Computed values

## a shorted capacitor of wurtzite Zn0.67Mg0.33O (0001) between Au(111) electrodes, 8 cation planes thick, ordered alloy with zigzag chains of the rarer cation, fcc Au strained to fit the film, abrupt single-domain model, at the interface that the polarization points away from
r2SCAN+rVV10 results
remark: not checked against measurements; an electrode reconstructed
N_contacts/A for Mg(film)–Au(electrode): 7.3 per nm²
closest Mg(film)···Au(electrode) contact: 3.22 Å
average Mg(film)–Au(electrode) contact distance: 3.23 Å